Calculated properties

Compound, Space group, System, Theory, Remark, N↑ − N↓ in the atom's Voronoi cell [electrons]
4H-SiC, No. 186, "Mo(Si), 4H polytype, charge -1, spin 3/2, on the quasi-cubic site of Si, about Cs symmetry, nucleus: Si with 4 C at 1.83 to 1.89 Å, 3.12 Å from the atom with the most spin, mean of 2 alike", DD-PBE0 on HSE06 geometries, -, 0.037
monoclinic ZrO2, No. 14, "Ta(Zr)-Ge(Zr), charge 0, spin 1/2, about C1 symmetry, nucleus: Ta with 7 O at 1.96 to 2.25 Å, part of the defect, 3.89 Å from the atom with the most spin", DD-PBE0 on HSE06 geometries, this charge is never the stable one, 0.008
monoclinic HfO2, P21/c, "Tc on Hf's site, charge -1, spin 1, about C1 symmetry, nucleus: Tc with 6 O at 2.00 to 2.23 Å, part of the defect and with the most spin", DD-PBE0 on HSE06 geometries, -, 1.690
ordered Hf0.5Zr0.5O2, No. 7, "W(Hf), polar orthorhombic phase, Hf and Zr in alternate (001) planes, charge +1, spin 1/2, about C1 symmetry, nucleus: Hf with 7 O at 2.02 to 2.26 Å, 3.79 Å from the atom with the most spin", r2SCAN on HSE06 geometries, -, 0.003
Si, -, "Pt(Si)-In(Si), charge 0, spin 1/2, about Cs symmetry, nucleus: Pt with 3 Si at 2.32 to 2.34 Å and 1 In at 2.63 Å, part of the defect, 2.34 Å from the atom with the most spin", r2SCAN on HSE06 geometries, -, 0.177